Calculations on the band of the Si-H stretch of SiH bonded to three Si (one mode per cell) at the reacting site after the step H2O(g) → OH* + H* (at the two atoms of one dimer (bare Si and bare Si)) on clean Si(001)-2×1 (2.4 nm² cell) with rev-vdW-DF2 (remark: the product may have lower forms) yield an average length of the stretching bonds of 1.505 angstrom.
With DFT (PBEsol), we obtain for the band of the antisymmetric C-H stretch of CH3 bonded to O (4 modes per cell) at the reacting site after the step O-H* + SiPh(OMe)3 → O-SiPh(OMe)2* + MeOH on α-cristobalite SiO2(101) with 4.9 single silanols per nm² (1.6 nm² cell) (remark: the product may have lower forms) an average length of the stretching bonds of 1.103 angstrom.
With rev-vdW-DF2, we obtain for the band of the symmetric Si-C stretch of CH3 bonded to Si (one mode per cell) at the reacting site after the step O-H* + SiMe3(NMe2) → O-SiMe3* + HNMe2 on (-111) facet of monoclinic HfO2 hydroxylated to 2.3 terminal and 2.3 bridging OH sites per nm² (simulation cell of 1.3 nm²) (remark: the product may have lower forms) an average length of the stretching bonds of 1.877 angstrom.
Calculations on the band of the Si-Cl stretch of Cl bonded to Si (mixed with the motion of the slab's own bonds; 4 modes per cell) on Cl-passivated Si0.5Ge0.5(100)-2×1 surface with one Cl atom per dimer atom (simulation cell of 1.2 nm²) with r2SCAN+rVV10 (remark: one random arrangement of the alloy) yield an average length of the stretching bonds of 2.044 angstrom and a Cartesian interatomic force constant along the bond of 15.8 eV/Å².